According to r2SCAN+rVV10, the neutral point defect V_Co in TaMnCo2 (Fm-3m, No. 225) (32-atom supercell, elemental reference states) has an energy of formation of 2.27 eV.

According to DFT-HSE06, the point defect Zr_Pt (10-fold site) in Pt3Ge2 (Cmcm, No. 63) (substitution level 1/18) has a substitution energy of -0.60 eV.

According to DFT-PBEsol, the neutral point defect Ti_Co in TiCoNiZn (F-43m, No. 216) (32-atom simulation cell) has a mean outward displacement of first-shell atoms from the defect site of 0.083 Å and a maximum change in position of a host atom of 0.101 Å.

At the PBEsol+DMFT level, the (110) facet of Hf2MoPd (Fm-3m, No. 225) (11.5 Å slab) shows a largest persistent d-electron local moment in the paramagnet of 0.260 μB, a largest instantaneous d-shell moment m_inst of 1.792 μB and a quasiparticle mass enhancement of 1.083.

According to DFT-PBEsol, the point defect Cu_Mn in UMnO4 (Imma, No. 74) (substitution level 1/4) has a total magnetic moment per cell of 14 μB and a max. atomic spin moment ms of 3.945 μB.

At the r2SCAN+rVV10 level, the point defect Co_Au in AuTlS2 (P4/mbm, No. 127) (substitution level 1/8) shows a substitution energy of -0.38 eV.

At the DFT-r2SCAN level, the (010) facet of Cd3Zn2Te5 (Cm, No. 8) (8.9 Å slab) shows a γ_surf of 0.27 J m-2.

According to DFT-r2SCAN, the neutral point defect V_W (site 2 of 2) in Ta3W2N5 (Amm2, No. 38) (50-atom simulation cell) has a mean outward displacement of first-shell atoms from the defect site of 0.077 Å and a maximum change in position of a host atom of 0.095 Å.

At the PBEsol+D3(BJ) level, a neutral H vacancy in BaHBr2 (P2/m) (32-atom cell) shows a calculated width of the largest electronic gap close to EF of 2.974 eV and a calculated E_gap (HOMO-LUMO) of 2.974 eV.

At the HISS+SOC level, the (11-20) facet of CaLa2ZrO6 (R-3, No. 148) (11.9 Å slab) shows an EA of 1.32 eV.

At the PBEsol+DMFT level, the point defect Ga_Al in CrPt2Al (P4/mmm, No. 123) (Ga doping level: 12.5%) shows a largest persistent d-electron local moment in the paramagnet of 3.905 μB and a largest instantaneous d-shell moment m_inst of 4.058 μB.

At the DFT-PBEsol level, the neutral point defect V_P (next to 2 Mo, 1 P and 2 W) in W2Mo2P5As3 (Cm, No. 8) (36-atom supercell, elemental reference states) shows an energy of formation of 3.77 eV.

According to DFT-HSE06, MgIn2Ru3Co6C3 (C2/m, No. 12) has a calculated band-gap energy of 0.00 eV.

According to DFT-r2SCAN, the point defect F_N (site 4 of 4) in HfZr7N8 (C2/m, No. 12) (substitution level 1/24) has a unit cell dimension a of 5.626 Å, a unit-cell parameter b of 3.247 Å, a unit cell dimension c of 21.29 Å, an avg. dopant–NN distance (6 neighbors) of 2.492 Å and an atomic volume change ΔΩ/Ω0 of 0.855 %.

According to DFT (LDA), the point defect Pt_Sn in alpha-elemental tin (substitution level 1/32) has an electronic density of states near the Fermi level (within about 0.4 eV) of 0.259 states/eV per atom.

At the SOGGA11 level, Tl substituting for In (site 2 of 2) in Zr3In (P63/mmc) (1 in 8) (remark: doubtful: it includes the strain energy of another functional's geometry) shows a substitution energy of 0.25 eV.

At the DFT-HSE06 level, InAl4AsSb4 (R3m, No. 160) shows a calculated width of the largest electronic gap close to EF of 0.570 eV and a calculated E_gap (HOMO-LUMO) of 0.570 eV.

At the DFT (LDA) level, the point defect Sn_Bi in K2ScBiTe4 (P2/m, No. 10) (substitution level 1/4) (remark: doubtful) shows a total magnetic moment per cell of 0.398 μB and a max. atomic spin moment ms of 0.045 μB.

At the DFT-PBEsol level, BaGeAsP (I212121, No. 24) shows a polycrystalline transverse sound velocity of 2.038 km s⁻¹ and an elastic Debye temperature θD of 227.6 K.

According to DFT-r2SCAN, CaAlSi (I41md, No. 109) has a unit cell dimension a of 4.241 Å and a unit cell dimension c of 14.67 Å.

At the HISS level, the point defect P_C in orthorhombic tungsten hemicarbide (substitution level 1/8) shows an electronic density of states near the Fermi level (within about 0.4 eV) of 0.380 states/eV per atom.

At the DFT-r2SCAN level, the (11-20) facet of MnIr3 (P-6m2, No. 187) (8.0 Å slab) shows a net spin moment of 0.79 μB per atom.

According to MS-PBEl, the (100) facet of NbAu (Cmme, No. 67) (3.6 Å slab) (remark: doubtful: it includes the strain energy of another functional's geometry) has a γ_surf of 1.85 J m-2.

At the WC level, the point defect B_N (next to 3 Ta and 3 V) in Ta2NbVN4 (P-6m2, No. 187) (substitution level 1/16) (remark: doubtful: it includes the strain energy of another functional's geometry) shows a substitution energy of 3.38 eV.

According to DFT-HSE06, RaCd2As2 (P-3m1, No. 164) has a unit cell dimension a of 4.578 Å, a unit cell dimension c of 7.925 Å, a density ρ of 6.935 g cm⁻³, an average distance from each atom to its closest neighbor of 2.893 Å and a smallest interatomic separation of 2.766 Å.

According to EAM (force field), the (110) surface of Ti2Al3 (P4/m) (4.4 Å film) has a γ_surf of 1.57 J m-2.

At the DFT-r2SCAN level, HfAu5Zn4 (P4/mmm) shows an electronic density of states near the Fermi level (within about 0.2 eV) of 0.366 states/eV per atom.

At the DFT-PBEsol level, CuAgZnBr4 (P222, No. 16) shows a bulk modulus B of 22 GPa.

According to DFT-r2SCAN, LuTeH (P-6m2, No. 187) has a single-crystal elastic constant C44 of 65.49 GPa, a polycrystalline Poisson's ratio ν (Hill average) of 0.200, a polycrystalline longitudinal sound velocity of 4.131 km s⁻¹, a polycrystalline transverse sound velocity of 2.530 km s⁻¹ and an elastic Debye temperature θD of 314.9 K.

According to r2SCAN+D3(BJ)-ATM+SOC, the (001) facet of germanium ditelluride (C2/c, No. 15) (20.1 Å slab) has an EA of 5.02 eV.

According to WC, the neutral point defect V_In (12-fold site) in Ag4CuIn (Cm, No. 8) (36-atom supercell, elemental reference states) (remark: doubtful: it includes the strain energy of another functional's geometry) has an energy of formation of 0.92 eV.

At the DFT-PBEsol level, the point defect Ag_Pd (7-fold site) in Sr3PtPd8 (C2/m, No. 12) (substitution level 1/24) shows an electronic density of states near the Fermi level (within about 0.4 eV) of 0.619 states/eV per atom.